| Crystal | Symmetry | Case | Theory | Remark | Result |
|---|---|---|---|---|---|
| amorphous SiO2 with 4.1 OH per nm² | - | inhibitor layer of CF3C2H4SH (bound by CF3C2H4SH + OH* → C3H4SF3* + H2O), 1.45 nm² cell | rev-vdW-DF2//r2SCAN+rVV10 | r2SCAN+rVV10 missed its lab check on layers' densities and losses; one patch of a glass that a learned potential made; the full layer is unfavourable at 200 °C and 100 Pa; the slab has a lower form; this layer may not form | reaction energy per newly adsorbed molecule as the surface density rises from 2.8 to 3.4 molecules/nm² 0.60 eV; reaction energy per newly adsorbed molecule as the surface density rises from 3.4 to 4.1 molecules/nm² 1.00 eV |
| reaction Ti(Cp)* → Ti(cyclo[CCHCHCHCH])* + H* on Si-terminated C49-TiSi2(021) (axes a < c < b) | - | - | harmonic transition-state theory on r2SCAN+rVV10//rev-vdW-DF2 | the same calculation in rev-vdW-DF2 missed its lab check on barriers | log10 of the rate constant of the forward reaction in s⁻¹ at 200 °C -8.0; log10 of the rate constant of the forward reaction in s⁻¹ at 300 °C -4.4; log10 of the rate constant of the forward reaction in s⁻¹ at 400 °C -1.9; log10(k_rev/s⁻¹) at 300 °C, per site at unit coverages -2.3 |
| amorphous HfO2 with 6.7 OH per nm² | - | reaction O-[C5H13O2Si]* + Hf(OtBu)4 → O-Hf(OtBu)3* + [C5H13O2Si]OtBu* (Hf(OtBu)4 = tetrakis(tert-butoxo)hafnium) at a full inhibitor layer of trimethoxy(propyl)silane (bound by Si(nPr)(OMe)3 + H* → SiC5H13O2* + CH4O; 2.5 per nm²), less one molecule per cell,, 1.19 nm² cell, gas at 10 Pa | transition-state theory on rev-vdW-DF2//r2SCAN+rVV10 | not checked against measurements; an unconfirmed saddle; crowded by its periodic images; one patch of a glass that a learned potential made; the product can fall back, so it assumes a further step that takes 1 s; with estimated vibrations | lg(r_net / s⁻¹) per site, competing pathways excluded, T = 150 °C -32.7; lg(r_net / s⁻¹) per site, competing pathways excluded, T = 250 °C -30.6; lg(r_net / s⁻¹) per site, competing pathways excluded, T = 350 °C -29.1 |
| GaN (wurtzite), Zn content 16.7% and Si content 16.7% of cation sites | - | (0001) film, +2% biaxial strain, one Ga32Zn8Si8N48 SQS | r2SCAN+rVV10 | - | V per cation 22.66 Å3; c/a axial ratio 1.581; mean wurtzite internal parameter u 0.3810; mean in-plane stress (tensile positive) 8.1 GPa |
| loss of one N(CH3)2 ligand from Al(N(CH3)2)3Cl* to form Al(N(CH3)2)2Cl* + N(CH3)2* on the aluminum/cobalt-terminated CoAl(110) facet | - | - | optB88-vdW//rev-vdW-DF2 | this method puts whole depositions too far uphill | surface reaction energy ΔE, each adsorbate in its own cell -0.69 eV |
| the reaction N(CH3)2* → CH3NCH2* + H* on Mo(110) | - | - | rev-vdW-DF2 | this method missed its lab check | E_TS − E_IS, with the adsorbed reactant as initial state 0.67 eV |
| Al2O3-covered, arsenic-terminated In0.5Ga0.5As(001) | - | As dangling bond (backed by one Al, one Ga and one In) (charge +1; 0.9 Å into the In0.5Ga0.5As from the interface; nearest its centre are As at 0.0 Å, As at 2.5 Å and Ga at 2.6 Å) in a stack | PBEsol on HSE06 geometries | atoms' shifts narrowly missed their lab check; one small model of the interface; the alloy is an ordered stand-in; atoms move off their sites; the defect has rebonded away from its first site | initial-state As 3d BE shift due to the defect for the atom with the highest of 3 distinct values 4.0 Å from its center 0.21 eV; O 1s ΔBE due to the defect (initial state, single atom, r = 4.0 Å from the defect centre) 0.16 eV; defect-induced initial-state Al 2p binding-energy shift for one atom 4.1 Å from the defect center (lower-valued of 2 site types at that distance) 0.11 eV; defect-induced initial-state Al 2p binding-energy shift for one atom 4.1 Å from the defect center (higher-valued of 2 site types at that distance) 0.28 eV |
| zirconium nitride (ZrN) | Fm-3m, #225 | randomly distributed substitutional C on N sites, c = 2.9/100 per lattice site, or 6% relative to N sites only | DFT (PBEsol) | - | r.m.s. atomic displacement √⟨u²⟩ relative to the lattice sites 0.01 Å; largest principal strain against the perfect crystal at equal volume (in any cell, uncertain by up to 2 points) 0.3 % |
| Si-N bond scission by aqueous H3PO4 in Si(NH2)2F-N(SiH3)2 (a model cluster for Si3N4) | - | associative pathway, 3 additional explicit waters, etchant concentration 1 mol/L | PBE0-D3(BJ)/SMD//B3LYP-D4 | this method missed its lab check | ΔG(separated reactants → adduct IM3) at 25 °C -58.5 kJ/mol; ΔG(INT4) vs. separated reactants (adduct, 25 °C) -71.0 kJ/mol; Gibbs free energy of the fifth transition state (2 H transfers) relative to the separated reactants at 25 °C -30.0 kJ/mol; Gibbs free energy of the fifth intermediate (adduct) relative to the separated reactants at 25 °C -59.0 kJ/mol; ΔG‡ of the Si-N bond-breaking transition state TS6 with respect to the separated reactants at 25 °C -44.6 kJ/mol; Gibbs free energy of the product complex relative to the separated reactants at 25 °C -81.2 kJ/mol |
| F_O defect in amorphous InGaZnO4 with a low mass density of 4.75 g cm⁻³ | - | O site with d(O–Ga) = 1.80 Å and d(O–Zn) = 1.91, 2.10 Å in the defect-free cell | DD-PBE0 | a learned potential made the glass; not checked against measurements; one site in one model | (-/+) transition level below the conduction band 0.07 eV |
| GaN (wurtzite), Ca content 25% and Zr content 25% of cation sites | - | fully relaxed, single Ga24Ca12Zr12N48 SQS | DFT (PBEsol) | not checked against measurements | static dielectric constant in the c-plane, strain-clamped 12.54; static dielectric constant parallel to c at constant strain, ε_∥^S 15.87 |
| hydrogen transfer step MeC(NiPr)2* + H2O* → MeC(NiPr)(NHiPr)* + OH* on Cu(111) | - | HiPr-amd: N,N'-diisopropylacetamidine, iPr-amd: N,N'-diisopropylacetamidinate | harmonic transition-state theory on rev-vdW-DF2 | this method missed its lab check on barriers | log₁₀(k_1/s⁻¹), forward step, per site with θ = 1 for each adsorbed reactant, T = 200 °C 10.1; log₁₀(k_1/s⁻¹), forward step, per site with θ = 1 for each adsorbed reactant, T = 300 °C 10.2; log₁₀(k_1/s⁻¹), forward step, per site with θ = 1 for each adsorbed reactant, T = 400 °C 10.3; log10(k_rev/s⁻¹) at 300 °C, per site at unit coverages 10.2 |